DFT results

formula & space group & case & method & remark & work function φ [eV] \\
\hline
Pd7Sc3 & C2/m & (100)-oriented surface, 14.1 Å thick film & WC & - & 3.37 \\
Cu3Ni & Pmmn & (001)-oriented surface, 4.3 Å thick film & LDA & - & 5.20 \\
Zr3TiAs4 & P3m1 & (11-20) surface, 9.3 Å film & PBEsol & - & 4.02 \\
HfAsP & P4/nmm & (100)-oriented surface, 7.2 Å thick film & HISS & - & 4.64 \\
TiAg & - & (101) film, about 14 Å thick & r2SCAN-L & - & 4.06 \\
CuY2Se & Cmcm & (100)-oriented surface, 11.6 Å thick film & HSE06 & - & 2.80 \\
In5Y4Ba & P4/mmm & (110)-oriented surface, 8.0 Å thick film & HSE06 & - & 3.54 \\
Sn4Au & - & (010) thin film, ≈12 Å thick, Sn → In substitution at the outermost Sn sites & LDA & doubtful & 4.18 \\
MgLaZn2In & I-4m2 & (100) surface, 4.4 Å film & r2SCAN & - & 3.51 \\
IrMo & P4/mmm & (110)-oriented surface, 9.7 Å thick film & r2SCAN & - & 4.64 \\
Nb2Hf2CN2 & Imm2 & (100)-oriented surface, 11.0 Å thick film & r2SCAN+SOC & - & 3.04 \\
CrRb2Cl4 & I4/mmm & (001)-oriented surface, 7.9 Å thick film & PBEsol & - & 2.59 \\
AuRhNb & I4mm & (110)-oriented surface, 7.1 Å thick film & PBEsol & - & 4.86 \\
CuIr2Sc3 & Cmmm & (100)-oriented surface, 9.1 Å thick film & PBEsol & - & 3.71 \\
Ti4Co3 & P63/m & (0001) surface, 10.5 Å film & optB86b-vdW & - & 4.12 \\
InNiLa & P-62m & (10-10)-oriented surface, 12.8 Å thick film & r2SCAN & - & 2.73 \\